substitutional Sn on the Ta site in amorphous Ta<sub>50</sub>N<sub>32</sub>O<sub>18</sub> (mean over sites) was studied in r2SCAN (remark: not checked against measurements; a learned potential made the glass; only 2 sites gave a value; sites were chosen for an easy hop of the host's atom), where its activation barrier for a jump into an adjacent vacant Ta site equals 0.97 eV and its E<sub>a</sub>(vacancy hop) − E<sub>a</sub>(Ta self-hop), from barrier difference minus vacancy binding equals -0.92 eV. Within r2SCAN, substitutional Pt on the Ta site in amorphous Ta<sub>2</sub>N (mean over sites) (remark: not checked against measurements; a learned potential made the glass; sites were chosen for an easy hop of the host's atom) is found to have an activation barrier for a jump into an adjacent vacant Ta site of 0.55 eV.